First-principles data

N2H4* + Cl* → NH2NH* + HCl* on Mo(110); harmonic transition-state theory on RPBE//rev-vdW-DF2 (remark: only an estimate, as no saddle converged); log10 of the forward rate constant in s⁻¹ (200 °C, per site at unit coverages) -5.3; log10 of the forward rate constant in s⁻¹ (300 °C, per site at unit coverages) -1.9; log10 of the forward rate constant in s⁻¹ (400 °C, per site at unit coverages) 0.6; log10 of the backward rate constant in s⁻¹ (300 °C, per site at unit coverages) 5.8
O-site vacancy in 2:1 In:Zn amorphous oxide (cation atomic ratio), S8 (168-atom structural model); hybrid DFT (HSE06) (remark: a learned potential made the glass; not checked against measurements; the highest saddle's energy is only estimated; corrected for the glass's own relaxation); long-range migration barrier from the deepest site (charge +2) 1.48 eV
complex of substitutional magnesium on the titanium site and one oxygen vacancy at a (100) 180° domain wall in tetragonal PbTiO3, a and b fixed to the SrTiO3 lattice, charge state 0, defect pair at (0.5, 0.5, 0.5) and (0.5, 0, 0.5) in the nonpolar parent cell, wall area 65 Å² per pair, wall kept planar during motion; LDA on r2SCAN+rVV10 geometries (remark: not checked against measurements; may not be converged with the cell's length); barrier for the wall to step through the defect (easier direction) 0.149 eV; barrier for the wall to step through the defect (harder direction) 0.150 eV; highest overall climb for the wall to pass the defect (easier direction) 0.866 eV; highest overall climb for the wall to pass the defect (harder direction) 0.867 eV; barrier for the same area of wall without the defect 0.360 eV
α-cristobalite SiO2(101) with 4.9 single silanols per nm², band of the O-H stretch of OH bonded to Si (one mode per cell) at the reacting site after the step O-HfCl3* + NH3 → O-HfCl2(NH2)* + HCl (earlier: HfCl4 binds at O-H and loses Cl as HCl), 1.6 nm² cell; DFT (PBEsol) (remark: not checked against measurements; the product may have lower forms; rough, from few k-points); infrared intensity (per cell, summed over both in-plane directions) 390 km/mol
tantalum mononitride in P-6m2, substrate-free layer, 0.43 nm thick, parallel to the (0001) plane, 3-atomic-layer slab, Ta termination on both surfaces, 300 K, current ∥ [1-100]; RPBE on rescaled r2SCAN geometries (remark: not checked against measurements; functionals differ widely on its moments); ballistic conductance per width (Fermi level shifted by -0.2 eV) 9.64 G₀/nm; ballistic conductance per width (Fermi level shifted by -0.1 eV) 8.85 G₀/nm; ballistic conductance per width (Fermi level shifted by +0.1 eV) 5.90 G₀/nm; ballistic conductance per width (Fermi level shifted by +0.2 eV) 4.72 G₀/nm
PtAl in P2_13, vacancy on the aluminum sublattice (V_Al); r2SCAN + dilute-defect thermodynamics (remark: this method missed its lab check on diffusion in compounds); effective (Arrhenius) formation energy at 300 °C (stoichiometric crystal) 1.65 eV; effective (Arrhenius) formation energy at 300 °C (0.2 at.% excess Al) 2.86 eV; effective (Arrhenius) formation energy at 300 °C (0.2 at.% excess Pt) 0.87 eV
O-adsorbed IrSi(011) (Si termination, axis order b < a < c), supercell area of 1.57 nm²; optB88-vdW//rev-vdW-DF2 (remark: not checked against measurements; lies above a mixture of thinner and denser layers in rev-vdW-DF2); mean formation energy per adsorbate (2.5 per nm², against O2(g)) -2.27 eV
6R-calcium digermanide in R-3m, structure optimized with r2SCAN; DFT (r2SCAN); mean Fermi velocity 4.62 ×10⁵ m/s
formation of N(CH3)2* and SiF* from SiFN(CH3)2* on (021)-oriented C49-TiSi2 with silicon termination (axis convention a < c < b); RPBE//rev-vdW-DF2; activation barrier from the adsorbed reactant 0.16 eV
vapor-phase SiCl2 insertion into a bond of GaF3 producing Ga(SiCl2F)F2; PW6B95-D3(BJ)//ωB97X-D3(BJ); reaction enthalpy at 298 K -229.6 kJ/mol
NH3 adsorbed on hydroxylated wurtzite ZnO(10-10), with 3.0 terminal OH, 3.0 bridging OH and 3.0 H2O per nm², coverage 0.75 per nm², intact; r2SCAN+rVV10; deformation energy of the surface 0.53 eV; deformation energy of the adsorbate 0.01 eV; interaction energy of the deformed adsorbate and surface -1.11 eV; nonlocal dispersion term of the adsorption energy -0.12 eV; zero-point energy change on adsorption 0.10 eV; highest harmonic wavenumber of the adsorbate 3592 cm-1
amorphous oxide of In and Ga in the atomic ratio 1:5, O atom (bonded to 3 Ga; 3.42 Å from the defect) at interstitial H (charge -1; as a hydroxyl; nearest metals Ga at 2.6 Å, Ga at 2.6 Å, Ga at 2.7 Å, Ga at 2.8 Å and Ga at 2.8 Å); DFT (r2SCAN) (remark: not checked against measurements; a learned potential made the glass; metals trap two of the electrons, and in HSE06 such forms are almost never as stable as charge +1; includes a lasting rearrangement of the glass; without the cell's charged background, about 0.2 eV higher per unit of positive charge; with the core hole its sign may differ); initial-state O 1s binding-energy shift (relative to its element's mean in the defect-free film) -0.24 eV; initial-state O 1s binding-energy shift (relative to the same atom without the defect) -0.07 eV
gas-phase EI fragmentation SiS2 + e⁻ → [SiS]⁺ + S + 2e⁻; CCSD(T)//ωB97X-D3(BJ) (remark: not checked against measurements); thermochemical threshold energy at 0 K 13.71 eV
adsorbate-free Si(001)-(2×1), reaction SiH2Cl2(g) → SiHCl2* + H* (dissociative adsorption; SiHCl2 goes to the Si atom and H to the Ga atom) at the two atoms of one dimer (bare Si and bare Ga), 2.36 nm² supercell; RPBE//r2SCAN+rVV10 (remark: not checked against measurements); adsorption energy before reaction (negative if bound) 0.13 eV; reaction energy (from the separated reactants to the product) -0.65 eV
gaseous Ta4F20 in the saturated vapor over solid Ta4F20, molecular crystal in the C2/m structure, primitive cell of 1 formula unit; rev-vdW-DF2 (remark: this method missed its lab check on differences between like compounds; melting and decomposition are ignored; a very soft mode may overstate the entropy and pressure; this functional's sublimation energies depend on the pseudopotentials); mole fraction (at the temperature where the vapor pressure is 1 Torr) 0.99
anatase TiO2 in I41/amd, N on O's site next to interstitial H, charge +1, spin 1/2, about Cs symmetry, nucleus: O with 3 Ti at 1.92 to 1.99 Å, 2.61 Å from the atom with the most spin, mean of 2 alike; hybrid DFT (HSE06) (remark: this charge is never the stable one); principal ¹⁷O hyperfine value (smallest in size) 0.21 MHz; principal ¹⁷O hyperfine value (middle in size) 0.58 MHz; principal ¹⁷O hyperfine value (largest in size) -5.17 MHz; core-polarization part of the isotropic ¹⁷O hyperfine coupling 1.37 MHz
gaseous Ti(NH2), name: amidotitanium; ωB97M-V without VV10//ωB97X-D3(BJ); dipole moment 0.56 D
amorphous oxide of Ga and Zn in the atomic ratio 1:5, O atom (neighbours Ga at 1.79 Å (which has 3 O), Zn at 1.93 Å (4 O), Zn at 2.04 Å (4 O); 2.87 Å from the defect) at an O vacancy (charge +1; the missing O was bonded to 1 Ga and 2 Zn; nearest metals Ga at 1.8 Å, Zn at 1.9 Å, Zn at 2.0 Å, Zn at 3.2 Å and Ga at 3.2 Å); HSE06 on r2SCAN geometries (remark: a learned potential made the glass; this form is never the stable one in HSE06); net s spin on the atom (in its PAW sphere) 0.003 electrons; net p spin on the atom (in its PAW sphere) 0.062 electrons
zinc-blende aluminium arsenide, vacancy–vacancy defect pair (V_Al–V_As), lowest formation energy configuration for each q; DFT (r2SCAN) (remark: not checked against measurements); lowest principal value of the elastic dipole (positive if it expands the crystal) (charge -2, Fermi level at the valence band top) -13.8 eV; middle principal value of the elastic dipole (positive if it expands the crystal) (charge -2, Fermi level at the valence band top) -13.8 eV; highest principal value of the elastic dipole (positive if it expands the crystal) (charge -2, Fermi level at the valence band top) -8.7 eV
polar orthorhombic (Pca21) Hf0.5Zr0.5O2 with Al on 18.8% of the cation sites and compensating vacancies on 4.69% of the O sites, stress-free, one quasi-random Hf13Zr13Al6O61 cell, single domain, axis 1 the long one and 3 along the polarization as counted from fluorite; DFT (r2SCAN) (remark: not checked against measurements); piezoelectric constant d33 -4.3 pm/V; piezoelectric constant d31 -2.5 pm/V; piezoelectric constant d32 -1.5 pm/V; piezoelectric constant d15 -1.3 pm/V; piezoelectric constant d24 6.0 pm/V; piezoelectric constant d33,f of a clamped film (along c) -5.36 pm/V
gaseous Zn(iPr)2, name: diisopropylzinc; B2GP-PLYP-D3(BJ)//ωB97X-D3(BJ) (remark: not checked against measurements); adiabatic ionization energy 7.57 eV
F⁻ attack on a Si(OH)3-OSiH3 cluster representing SiO2 with Si–O bond rupture in aqueous medium, explicit solvation by 3 further H2O, 1 mol dm⁻³ etchant, by an associative mechanism; ωB97M-V/SMD//B3LYP-D4 (remark: this method missed its lab check; the change with temperature is unreliable); Gibbs energy barrier at 80 °C (largest rise from the reactants or any minimum reached first) 69.4 kJ/mol; log10 of the Eyring rate per bond in s⁻¹ (80 °C, 1 mol/L of etchant) 2.6
gaseous VI, name: vanadium monoiodide; binary-encounter-Bethe (BEB) theory on Hartree-Fock orbitals with an ωB97M-V threshold (remark: not checked against measurements; its ionization threshold is unsure; Hartree-Fock's electronic state may differ from DFT's); total electron-impact ionization cross section at 8 eV 0.147 Å²; total electron-impact ionization cross section at 10 eV 0.814 Å²; total electron-impact ionization cross section at 12 eV 2.26 Å²; total electron-impact ionization cross section at 15 eV 4.27 Å²; total electron-impact ionization cross section at 20 eV 6.65 Å²; total electron-impact ionization cross section at 30 eV 8.98 Å²
gas-phase ion-pair formation e⁻ + MeSO3H → CH3SO3⁺ (rearranged) + H⁻ + e⁻, parent molecule: methanesulfonic acid; PBE0-D3(BJ)//ωB97X-D3(BJ) (remark: not checked against measurements); thermochemical threshold energy at 0 K 12.57 eV
dissociative electron attachment to gas-phase IrOBr4 yielding O⁻ and IrBr4; B2GP-PLYP-D3(BJ)//ωB97X-D3(BJ) (remark: not checked against measurements; a ground state's spin is unsure); thermochemical threshold energy at 0 K 1.88 eV
alpha-gallium(III) nitride, phosphorus–phosphorus defect pair (P_N–P_N), charge state 0; DFT (r2SCAN); Bader charge of Ga (one atom 1.5 Å from the defect's centre) 1.24 e; Bader charge of Ga (mean over 4 atoms 2.7 Å from the defect's centre) 1.44 e; Bader charge of N (one atom 2.9 Å from the defect's centre) -1.60 e; Bader charge of Ga (mean over 2 atoms 3.6 Å from the defect's centre) 1.63 e; Bader charge of Ga (mean over 2 atoms 3.7 Å from the defect's centre) 1.43 e; Bader charge of N (mean over 6 atoms 4.3 Å from the defect's centre) -1.61 e
amorphous InGaZnO4 cooled from the melt at 3 K/ps, O atom (bonded to 1 In and 2 Ga; to 1 In, 2 Ga and 1 Zn without the defect; 3.37 Å from the defect) at interstitial H (charge -1; as H on metal; nearest metals Zn at 1.7 Å, In at 1.8 Å, In at 2.8 Å, Ga at 3.3 Å and Zn at 3.5 Å); DFT (r2SCAN) (remark: such values missed their lab check; a learned potential made the glass; usually not the lowest form at this charge); quadrupole coupling C_Q of ¹⁷O 5.87 MHz; field-gradient asymmetry η 0.39
corundum (aluminium oxide), interstitial nitrogen atom (N_i), charge +3, atom: Al with 6 O at 1.82 to 2.17 Å and 1 N at 2.19 Å, 2.2 Å from the defect; HSE06 ΔSCF on r2SCAN geometries (remark: such values missed their lab check, which had only other elements; metastable, as the same atoms form a lower defect); core-level Al 2p binding-energy shift (relative to the perfect crystal) 1.55 eV
otherwise clean Si(001)-(2×1) with one subsurface P atom directly below the reaction site, reaction SiH2Cl* → SiH2* + Cl* (decomposition of an adsorbed fragment; the group's Cl moves to a surface Si atom that is three or more bonds from its site, and its Si atom bonds to a surface Si atom that is two bonds from its site) at the two atoms of one dimer (Si-SiH2Cl and Si-Cl), 2.36 nm² supercell; transition-state theory on rev-vdW-DF2//r2SCAN+rVV10 (remark: r2SCAN+rVV10 missed its lab check on barriers; a state with two lone dangling bonds may have a lower, spin-polarized form); log10 of the rate constant of crossing the barrier in s⁻¹ (400 °C) 9.1; log10 of the rate constant of crossing the barrier in s⁻¹ (600 °C) 9.8; log10 of the rate constant of crossing the barrier in s⁻¹ (800 °C) 10.2; log10 of the rate constant of crossing the barrier in s⁻¹ (1000 °C) 10.5
lanthanum-doped wurtzite Al0.67Sc0.33N (2.08% of cation sites), 0 GPa, one Al31Sc16LaN48 quasirandom supercell, spatially uniform +P to −P switching through P6_3/mmc; r2SCAN+rVV10; volume per cation site (at the transition state) 22.41 Å³; c/a ratio (at the transition state) 1.287; calculated band gap (at the transition state) 1.89 eV
isolated Ni adatom on H-terminated Si(100)-(2×1) (one H per dimer atom); r2SCAN+rVV10 (remark: the adatom is metastable, as it's lower once it enters or rearranges the surface; it lies within the top layers, so is no ordinary adatom); distance to the nearest Si atom (at its lowest site) 2.18 Å; height above the clean surface's outermost atom (at its lowest site) -1.80 Å; Bader charge (at its lowest site) -0.64 e; magnitude of its Hirshfeld spin moment (at its lowest site) 0.00 μB
pristine amorphous HfO2 surface, etch step NF3(g) → 2 F (each on 1 Hf) + NF (on 1 O) (NF3 breaking its N-F bond), 1.19 nm² supercell; r2SCAN+rVV10 (remark: one patch of a glass that a learned potential made); Bader charge of the reacting O atom at the transition state -1.29 e; Bader charge of the reacting Hf atom at the transition state 2.69 e; Bader charge of the reacting N atom at the transition state 0.89 e; Bader charge of the reacting F atom at the transition state -0.47 e